Computed values

- amorphous In-Ga-Zn oxide (In:Ga:Zn = 2:3:1), Ga atom (bonded to 5 O; 3.16 Å from the defect) at an O vacancy (charge 0; the missing O was bonded to 1 In and 2 Ga; nearest metals Ga at 1.6 Å, In at 1.7 Å, Ga at 2.8 Å, Ga at 3.2 Å and Ga at 3.6 Å): HSE06 on r2SCAN geometries (remark: such values missed their lab check; a learned potential made the glass; includes a lasting rearrangement of the glass) quadrupole coupling C_Q of ⁷¹Ga 15.4 MHz
- In-Ga-Zn oxide (amorphous, 5:1:3 metal atomic ratio), O atom (of those within 4 Å) whose 1s level changes most at an O vacancy (charge +2): LAK with a full core hole on r2SCAN geometries (remark: such values missed their lab check; a learned potential made the glass; some sites aren't minima in HSE06; some sites include a lasting rearrangement of the glass) centroid of the O K-edge absorption (over 528 to 548 eV, with 1 eV broadening, calibrated to ZnO's measured peak, mean over 27 sites) 538.33 eV, centroid of the O K-edge absorption (over 528 to 548 eV, with 1 eV broadening, calibrated to ZnO's measured peak, lowest of 27 sites) 537.86 eV, centroid of the O K-edge absorption (over 528 to 548 eV, with 1 eV broadening, calibrated to ZnO's measured peak, highest of 27 sites) 538.72 eV, scatter (1σ) of the centroid of the O K-edge absorption (over 27 sites) 0.23 eV, centroid of the O K-edge absorption (over 528 to 548 eV, with 1 eV broadening, calibrated to ZnO's measured peak, mean over the 6 sites where it's bonded to 2 In and 2 Zn) 538.29 eV, centroid of the O K-edge absorption (over 528 to 548 eV, with 1 eV broadening, calibrated to ZnO's measured peak, mean over the 5 sites where it's bonded to 3 In and 1 Zn) 538.17 eV
- Pt adatom on a freestanding GaS monolayer: dielectric-dependent range-separated hybrid r2SCAN (remark: such values missed their lab check) transition level above valence band (+1/0) 0.60 eV, transition level below conduction band (+1/0) 3.69 eV, transition level relative to the vacuum level (+1/0) -6.74 eV, transition level above valence band (0/-1) 3.22 eV, transition level below conduction band (0/-1) 1.07 eV, transition level relative to the vacuum level (0/-1) -4.11 eV
- reaction Ni(CH2CHCH2)(Cp)* → Ni(CH2CHCH)(Cp)* + H* on Ni-terminated δ-Ni2Si(100) (axes b < a < c) precovered with 22.9 Ni per nm², 1.05 nm² surface supercell: rev-vdW-DF2 (remark: the barrier may be too high, as the path starts above the reactants' lowest state; the program warned about an electronic state) C-H distance in the transition state (breaking bond) 1.54 Å, magnitude of the transition state's imaginary frequency (rigid slab) 876 cm-1, net Bader charge on the adsorbate in the transition state -0.77 e, zero-point correction to the forward barrier -0.16 eV
- otherwise clean Si0.5Ge0.5(001)-2×1, strained to the lattice of Si (−2.0%), reaction BCl* → B* + Cl* (decomposition of an adsorbed fragment; the group's Cl moves to a surface Si atom that is two bonds from its site) bridging the two atoms of one dimer (Si and Si), 2.36 nm² cell: r2SCAN+rVV10 (remark: one random arrangement of the alloy) zero-point correction to the activation barrier -0.03 eV, zero-point correction to the reaction energy -0.01 eV
- In-Ga-Zn oxide (amorphous, 2:1:1 metal atomic ratio), O atom (bonded to 1 In, 1 Ga and 2 Zn; 3.90 Å from the defect) at interstitial H (charge -1; as a hydroxyl; nearest metals Zn at 2.6 Å, Ga at 2.7 Å, In at 2.7 Å, In at 2.7 Å and Zn at 3.1 Å): r2SCAN meta-GGA (remark: such values missed their lab check; a learned potential made the glass; it may ionize in a larger cell; metals trap two of the electrons, and in HSE06 such forms are almost never as stable as charge +1; the sign means little, as η is near 1) quadrupole coupling C_Q of ¹⁷O 3.46 MHz, field-gradient asymmetry η 0.91
- reaction IrCl(CO)3* → IrCl(CO)2* + CO* on Si-terminated IrSi(011) (axes b < a < c) precovered with 19.1 Ir per nm², 1.57 nm² surface supercell: optB88-vdW//rev-vdW-DF2 (remark: the same calculation in rev-vdW-DF2 missed its lab check on clean surfaces' barriers) energy of the transition state relative to the gas-phase reactant -3.46 eV
- AlN(0001) slab with its topmost Al atoms present as 75% Al–OH and 25% Al–H2O, band of the O-H stretch of weakly hydrogen-bonded OH bonded to Al (the lower in wavenumber of 2 such; 6 modes per cell), 1.0 nm² supercell: rev-vdW-DF2 (remark: the slab has an unscreened polarization field) harmonic wavenumber (intensity-weighted mean) 3576 cm-1
- reaction Cu(acac)2* → Cu(acac)* + acac* on Al-terminated θ-CuAl2(001) precovered with 1.6 acac per nm², 1.83 nm² cell, acac: acetylacetonate: RPBE//rev-vdW-DF2 (remark: the saddle has no imaginary mode on a rigid slab; the surface itself rearranges; the layer rearranges into a higher form than its reference, and a lower one may exist; the saddle is mainly another motion than the bond's breaking; the clean surface's value is doubtful; the top lies below the separated reactants or products) energy of the transition state less that on the clean surface, both relative to the gas 1.18 eV
- amorphous In-Ga-Zn oxide (In:Ga:Zn = 1:1:4), Ga atom (bonded to 4 O at 1.85 to 1.90 Å), defect-free, quenched sample 5: r2SCAN with semicore states (remark: such values missed their lab check; a learned potential made the glass; the sign means little, as η is near 1) quadrupole coupling C_Q of ⁷¹Ga -11.8 MHz
- α-gallium nitride, pair made of a vacancy on the gallium sublattice and zinc incorporated on the gallium sublattice, μ_tot(q = -1) = 3 μB, μ_tot(q = -2) = 2 μB: HSE06 hybrid DFT (remark: the spin is unsure; the pair isn't bound at some charges; the carrier moves to other atoms on the way, and a lower barrier may exist; such barriers missed their lab check, and real ones can be far lower) classical capture barrier from the configuration-coordinate curves (hole capture at charge -2) 1.73 eV, Marcus capture barrier (hole capture at charge -2) 0.66 eV
- cubic SrTiO3 (Pm-3m) with Y on 6.25% of the Sr sites (1.0×10²¹ cm⁻³), periodic array of neutral dopants, at the undoped r2SCAN lattice, no spin-orbit coupling: TASK on r2SCAN geometries (remark: not checked against measurements; forms that distort the whole host were lower) Fermi level above the conduction band edge (undoped host with as many electrons in rigid bands) 0.137 eV, density of states at the Fermi level (undoped host with as many electrons in rigid bands) 1.5e+22 per eV per cm³